First-principles data

At the HISS level, V_Ge near the GeO2/Ge(001) interface (0.1 Å into the amorphous GeO2 from interface 2, at a site bonded to 1 Ge + 3 O, Fermi level at the VBM of Ge, against Ge) (remark: one site in one model; includes a wider rearrangement of the stack; the carrier is trapped on other atoms nearby; not converged with the cell's size; not checked against measurements) shows an E_f (q = +1) of 1.47 eV.
At the r²SCAN level, Cl interstitial in amorphous InGaZnO4 (cooling rate 3 K/ps) (site-averaged, EF at the CBM, relative to ½Cl2) (remark: a learned potential made the glass; not checked against measurements) shows an E_f (q = -1) of -0.81 eV.
According to CCSD(T) with measured sublimation enthalpies, the reaction WH2Cp2(g) + 10 H2O2(g) → W(s) + 10 CO2(g) + 16 H2(g) has a reaction enthalpy ΔH at T = 298 K of -29.26 eV.
At the GGA-PBEsol level, the Ti monomer at an A step (square microfacet) on Ir(111) shows an adsorption energy difference between the foot of the step and the terrace (step minus terrace, negative if the step is favored) of -1.214 eV.
At the HSE level, an N vacancy near the interface of pseudomorphic Al0.25Ga0.75N on GaN(0001) (6.2 Å into the GaN from interface 2, the N face, (000-1), of GaN against Al0.25Ga0.75N, total charge +2, reaction: H in the N vacancy → the vacancy + H on a nearby anion) (remark: one path at one site in one model; the products have a lower arrangement; not checked against measurements) shows an activation energy of the reverse reaction of 0.91 eV and a ΔE = E_final − E_initial of 1.48 eV.
According to GGA-PBEsol, diffusion of the interstitial N along the coincidence interface of Al3Sc(111) with Ru(0001) (3:13 coincidence cell, rotation angle 16.1°, Ru strained by 2.7% and 2.7%) (remark: the same calculation in r2SCAN missed its lab check; an idealized interface) has a segregation energy of the defect from the Al3Sc lattice interior (negative = trapped at the boundary) of -0.62 eV.
According to r2SCAN+rVV10, Si0.5Ge0.5(100)-(2×1), with one Cl on each dimer atom, after adsorbing 13.1 O per nm² (1.23 nm² cell) (remark: a rebuilt layer, which a real surface needn't reach; one random arrangement of the alloy) has a mean net atomic charge (Bader) before modification, surface Si that gains 2 added O neighbours of 0.56 e, a Q_Bader (mean, after modification) of surface Si bonded to 2 added O of 2.19 e, a mean back-bond length before the modification step for surface silicon that takes up 2 added O (only bonds to germanium and silicon that remain intact) of 2.388 angstrom and an average bond length d_avg of unbroken back bonds to Ge and Si (modified surface, surface Si bonded to 2 added O) of 2.405 angstrom.
According to r²SCAN, an O atom (bonded to 4 In at 2.12 to 2.28 Å) in amorphous In-Ga-Zn oxide (In:Ga:Zn = 4:1:1) (defect-free, quenched sample 7) (remark: such values missed their lab check; a learned potential made the glass) has a ¹⁷O C_Q of 1.95 MHz and an electric field gradient asymmetry parameter of 0.66.
According to HSE, N on O's site next to Si on La's site in hexagonal La2O3 (space group P-3m1) (charge +3, spin 1/2, on the O site with 4 La at a mean 2.39 Å, about C1 symmetry, nucleus: La with 7 O at 2.33 to 2.80 Å and 1 N at 3.01 Å, 3.01 Å from the atom with the most spin) has a Voronoi spin population of the atom of 0.002 electrons and a f-electron spin density integrated over the atomic PAW sphere of 0.001 electrons.
At the RPBE level, the Cl_i-V_Ti complex in Ti5Si3 (space group P63/mcm, hexagonal) (V_Ti(6g)) (remark: not checked against measurements; a lower pair with a displaced host atom isn't counted) shows an E_f − E_f,min for Cl sites, Ti-rich limit bounded by zero native defect formation energy of 3.00 eV, an E_f − E_f,min for Cl sites, Si-rich limit bounded by zero native defect formation energy of 1.57 eV and a formation energy above that of the most favorable Cl site, for chemical potentials at the middle of their allowed range of 2.28 eV.
According to r²SCAN, NbAl3 (space group I4/mmm, tetragonal) (D022 structure, uniaxial tension along [001] at a constant hydrostatic pressure of 4 GPa, all other stress components relaxed, stress and strain measured from the hydrostatic state) (remark: past the first instability in r2SCAN) has a bond length d of the most stretched Al–Al pair at a tensile strain of 17.5% of 3.118 angstrom, a bond length d of the most stretched Al–Al pair at a tensile strain of 20% of 3.158 angstrom, a bond length d of the most stretched Al–Al pair at a tensile strain of 22.5% of 3.200 angstrom, a bond length d of the most stretched Al–Al pair at a tensile strain of 25% of 3.242 angstrom, a bond length d of the most stretched Al–Al pair at a tensile strain of 27.5% of 3.284 angstrom and a bond length d of the most stretched Al–Al pair at a tensile strain of 30% of 3.326 angstrom.
According to r2SCAN on r2SCAN+rVV10 geometries, a Br atom (in Br2Sn; bonded to Sn; one of 2 alike) of the adsorbed product of the step O-H* + O-SnBr3* → (O)2SnBr2* + HBr (earlier: SnBr4 binds at O-H and loses Br as HBr) on amorphous SiO2 with 4.1 OH per nm² (coverage 0.69 per nm²) (remark: one small patch, and a learned potential made the glass; the surface is metastable, as it has a lower form; the product may have lower forms) has an initial-state Bader charge of Br (no core hole) of -0.40 e, a net Bader charge of the core-ionized bromine atom, core-hole charge included of 0.22 e, an increase in the adsorbate's Bader electron population with the core hole (an overestimate of the charge transfer) of 0.22 and a range (max − min) of Br 3d5/2 shifts over like atoms in the initial-state approximation of 0.30 eV.